gaseous Nb(vinyl)Cl4, name: tetrachloro(vinyl)niobium by G0W0@ωB97X-D3(BJ)//ωB97X-D3(BJ) (remark: not checked against measurements) -> binding energy of occupied level 13 counted down from the HOMO, degenerate levels counted once 16.3 eV, binding energy of occupied level 14 counted down from the HOMO, degenerate levels counted once 19.4 eV, binding energy of occupied level 15 counted down from the HOMO, degenerate levels counted once 24.6 eV, binding energy of occupied level 16 counted down from the HOMO, degenerate levels counted once 24.7 eV, binding energy of occupied level 17 counted down from the HOMO, degenerate levels counted once 25.2 eV
gaseous Mo(NtBu), name: (tert-butylimido)molybdenum by G0W0@ωB97X-D3(BJ)//ωB97X-D3(BJ) (remark: not checked against measurements; a ground state's spin is unsure) -> binding energy of occupied level 13 counted down from the HOMO, degenerate levels counted once 23.0 eV, binding energy of occupied level 14 counted down from the HOMO, degenerate levels counted once 26.9 eV
gaseous RuEt(CO), name: carbonyl(ethyl)ruthenium by G0W0@ωB97X-D3(BJ)//ωB97X-D3(BJ) (remark: not checked against measurements) -> binding energy of occupied level 13 counted down from the HOMO, degenerate levels counted once 15.4 eV, binding energy of occupied level 14 counted down from the HOMO, degenerate levels counted once 15.8 eV, binding energy of occupied level 15 counted down from the HOMO, degenerate levels counted once 17.8 eV, binding energy of occupied level 16 counted down from the HOMO, degenerate levels counted once 20.2 eV, binding energy of occupied level 17 counted down from the HOMO, degenerate levels counted once 24.5 eV, binding energy of occupied level 18 counted down from the HOMO, degenerate levels counted once 33.3 eV
gaseous IrO2Br2, name: dibromodioxoiridium by G0W0@ωB97X-D3(BJ)//ωB97X-D3(BJ) (remark: not checked against measurements) -> binding energy of occupied level 13 counted down from the HOMO, degenerate levels counted once 13.3 eV, binding energy of occupied level 14 counted down from the HOMO, degenerate levels counted once 14.1 eV, binding energy of occupied level 15 counted down from the HOMO, degenerate levels counted once 14.9 eV, binding energy of occupied level 16 counted down from the HOMO, degenerate levels counted once 15.1 eV, binding energy of occupied level 17 counted down from the HOMO, degenerate levels counted once 15.3 eV, binding energy of occupied level 18 counted down from the HOMO, degenerate levels counted once 16.1 eV
gaseous SiH3(Me-amd), name: (N,N'-dimethylacetamidinato)silane by G0W0@ωB97X-D3(BJ)//ωB97X-D3(BJ) -> binding energy of occupied level 13 counted down from the HOMO, degenerate levels counted once 17.0 eV, binding energy of occupied level 14 counted down from the HOMO, degenerate levels counted once 18.7 eV
gaseous Rh(CO)(PMe3), name: carbonyl(trimethylphosphine)rhodium by G0W0@ωB97X-D3(BJ)//ωB97X-D3(BJ) (remark: not checked against measurements) -> binding energy of occupied level 13 counted down from the HOMO, degenerate levels counted once 15.1 eV, binding energy of occupied level 14 counted down from the HOMO, degenerate levels counted once 15.3 eV, binding energy of occupied level 15 counted down from the HOMO, degenerate levels counted once 15.7 eV, binding energy of occupied level 16 counted down from the HOMO, degenerate levels counted once 18.1 eV, binding energy of occupied level 17 counted down from the HOMO, degenerate levels counted once 18.3 eV, binding energy of occupied level 18 counted down from the HOMO, degenerate levels counted once 22.9 eV
gaseous TiF4(NMe3), name: tetrafluoro(trimethylamine)titanium by G0W0@ωB97X-D3(BJ)//ωB97X-D3(BJ) (remark: not checked against measurements) -> binding energy of occupied level 13 counted down from the HOMO, degenerate levels counted once 20.9 eV, binding energy of occupied level 14 counted down from the HOMO, degenerate levels counted once 23.9 eV, binding energy of occupied level 15 counted down from the HOMO, degenerate levels counted once 29.8 eV, binding energy of occupied level 16 counted down from the HOMO, degenerate levels counted once 35.4 eV, binding energy of occupied level 17 counted down from the HOMO, degenerate levels counted once 35.9 eV
gaseous ZrCp2Cl2, name: dichlorobis(cyclopentadienyl)zirconium by G0W0@ωB97X-D3(BJ)//ωB97X-D3(BJ) (remark: not checked against measurements) -> binding energy of occupied level 13 counted down from the HOMO, degenerate levels counted once 23.0 eV, binding energy of occupied level 14 counted down from the HOMO, degenerate levels counted once 23.1 eV, binding energy of occupied level 15 counted down from the HOMO, degenerate levels counted once 27.4 eV, binding energy of occupied level 16 counted down from the HOMO, degenerate levels counted once 37.0 eV